Simulation summary

otherwise H-covered Ge(001)-2×1, reaction F* + H* → HF(g) (recombinative desorption) at the two atoms of one dimer (Ge-F and Sn-H), 2.56 nm² cell; r2SCAN+rVV10; d(F–H) at the TS (bond formed): 1.29 Å; R(Sn-H) in the transition-state geometry, bond broken: 1.97 Å; R(Ge-F) in the transition-state geometry, bond broken: 1.98 Å; νi(TS), lower bound: 1118 cm^-1